First-principles data

Formula & Symmetry & System & Functional & Density of states within about 0.4 eV of the Fermi energy [states/eV per atom] \\
\hline
TiZrN$_2$ & P3m1 & $\mathrm{N_{i}}^{×}$, supercell size: 36 atoms & PBE & 0.309 \\
NbMoS4 & P-6m2 & Ta substituting for Nb, under +3% of biaxial strain in the (0001) plane, 1 in 4 & r²SCAN+D3(BJ)+SOC & 0.310 \\